According to r2SCAN+U, CuFeO3 (space group R-3) has a net spin moment of 0.6 μB/atom.
At the DD-RSH-CAM with spin-orbit coupling level, K$_2$AgP (space group Cmcm) shows a computed band gap E$_g$ of 2.3 eV.
At the r2SCAN+rVV10 level, SrLuO(PO$_4$) (space group C2/c) shows a net spin moment of 0.0 μB/atom.
At the r2SCAN level, Na5TlO4 (space group P21212) shows a net spin moment of 0.0 μB/atom.
At the r2SCAN+rVV10 level, NaH$_2$BS$_3$O$_{12}$ (space group C2) shows an average volume per atom of 14 Å³ per atom.
According to PBE, SrLaTe$_2$ (space group Pnma) has a crystallographic density D$_x$ of 5.56 g/cm^3, a formation energy ΔE$_{cp}$ relative to the most competing phases of 85 meV/atom, a cohesive energy E$_c$ of 4.25 eV atom⁻¹ and a DOS(E$_F$) of 0.69 per eV per atom.
According to r2SCAN, LaHSe (space group P63/mmc) has an average volume per atom of 20 Å³ per atom.
According to r2SCAN+rVV10, Na3GdBr6 (space group R-3) (remark: the magnetic order is undecided) has a maximum local magnetic moment of 6.97 Bohr magnetons, a net magnetization of 0.27 T and a magnetic energy difference ΔE = E$_{other}$ − E$_{FM}$ (lowest-energy other order) of 0.0 meV per magnetic atom.
At the PBEsol+DMFT at 600 K with a fixed double counting, paramagnetic level, LiNi$_3$ (space group Imm2) (double counting: fixed, kelvin: 600) shows a gap in the paramagnetic DMFT spectral function of 0.0 eV, a m*/m$_{DFT}$ from DMFT of 2.1, a γ$_{DMFT}$ per f.u. of 42.9 mJ/(mol K²), a largest PM-state long-lived site magnetic moment along one axis calculated with DMFT of 0.3 Bohr magnetons and a max. local √⟨m_z²⟩ (DMFT) of 1.01 Bohr magnetons.
At the r2SCAN level, Li$_3$Sc$_3$Pt$_2$Sn$_3$ (space group P3m1) shows an average volume per atom of 18 Å³ per atom.
At the HSE06 level, KNbO$_2$ (space group Cm) shows a computed band gap E$_g$ of 1.9 eV.
At the HSE06 level, CdZnO$_2$ (space group P3m1) shows a net spin moment of 0.0 μB/atom.
According to LDA, AgCdI$_3$ (space group Cc) has a crystallographic density D$_x$ of 5.74 g/cm^3.
According to PBE, VCoP (space group Pnma) has an average volume per atom of 11 Å³ per atom.
Experiment gives CoCl2 (CdCl2 type, R-3m) a formation enthalpy of -313 kJ/mol. At the PBE level, CoCl$_2$ (space group Pbcn) shows an E$_f$ of -0.6 eV atom⁻¹.
At the r2SCAN level, ZnTiN$_2$ (space group Pmc2$_1$) shows an E$_f$ of -1.1 eV atom⁻¹.
According to HSE06, Na$_2$GaBO$_4$ (space group I$\bar{4}$) has a computed band gap E$_g$ of 5.7 eV.
At the r2SCAN+rVV10 level, MnN$_4$H$_8$Cl$_2$ (space group C2/m) shows a computed min. direct gap of 3.00 eV.
At the r2SCAN+rVV10 level, SrHgSe$_2$ (space group Pmc2$_1$) shows an E$_f$ of -1.3 eV atom⁻¹.
At the r2SCAN level, Hf$_2$NbRe$_3$ (space group Amm2) shows a net spin moment of 0.0 μB/atom.
At the HSE06 level, LuSb3F12 (space group Cm) shows a computed band gap E$_g$ of 6.1 eV.
At the r2SCAN level, Ni$_2$PbSb (space group P$\bar{6}$m2) shows an average volume per atom of 18 Å³ per atom.
At the r2SCAN level, K3Ag(CN)3 (space group P-1) shows a computed band gap E$_g$ of 2.8 eV.
At the r2SCAN+rVV10 level, PbCu$_2$SiS$_4$ (space group P3$_1$21) shows a net spin moment of 0.0 μB/atom.